Calculated properties

With LDA (VWN), we obtain for TiCo (Pm-3m) ((110) biaxial strain, ε = -1%) a net spin moment of 0.0 μB/atom.
Calculations on Sb4TeSe3Cl4 (P3m1) ((0001) biaxial strain, ε = -1.6%) with TASK yield an effective mass of electrons of 0.30 m_e.
With LDA, we obtain for Zn4SSe3 (Pmn21) an atomic volume of 21 Å³ per atom.
Calculations on Zr2Ti2Si3GeTe4 (Pm) with r²SCAN yield an average DOS within approximately ±0.4 eV of the Fermi level of 0.222 states/eV per atom.
Calculations on Co8Al (I4/mmm) (spins ferromagnetic) with PBEsol yield an atomic volume of 11 Å³ per atom.
Calculations on Co2AgCu (R-3m) (all spins aligned parallel) with MS-B86bl yield a net spin moment of 0.9 μB/atom.
With HSE06, we obtain for TaPt2Ni (Pmmn) a lowest ω_opt(Γ) (< 0 if imaginary) of 92.08 cm-1.
With HSE06, we obtain for Cs2InSb (P21/m) (-0.5% uniaxial strain along [010]) a calculated E_g of 0.8 eV.
With PET-MAD-S 1.6+D3(BJ) (machine-learned potential), we obtain for As2S2Se (R-3m) a Voigt–Reuss–Hill shear modulus of 20.64 GPa, a polycrystalline Young's modulus (Hill) of 52.71 GPa, an elastic modulus C11 of 93.95 GPa, an elastic modulus C12 of 43.26 GPa, an elastic modulus C13 of 20.72 GPa and an elastic modulus C33 of 40.19 GPa.
Calculations on cubic rubidium tantalate (constrained to the KTaO3 lattice) with r²SCAN (remark: doubtful) yield an orientationally averaged effective hole mass (harmonic average) of 1.417 m_e.
Calculations on magnesium germanium nitride (R-3m) (uniaxially strained by +1% along [1-100]) with HSE06 yield a unit-cell parameter c of 14.85 angstrom, a crystallographic density D_x of 5.526 g cm⁻³, a mean NN distance of 2.064 angstrom, a shortest Ge–X distance (X in the first shell) of 2.022 angstrom, a longest Ge bond length in the first coordination shell of 2.048 angstrom and an average Poisson strain of -0.184 %. In the lab, unstrained MgGeN2 (Pna21) shows a density of 4.41 g/cm³ (X-ray density, X-ray powder diffraction).
With GW (G₀W₀@PBEsol), we obtain for B2 PdCu (Pm-3m) an average DOS within approximately ±0.2 eV of the Fermi level of 1.120 states/eV per atom and an average v_F of 2.765 10⁵ m/s.